Compound  Space group  System  Method  Energy of formation [eV per atom]
orthorhombic CuGaP₃Si  Pnnm, orthorhombic  spin polarisation off  r²SCAN+rVV10  -0.3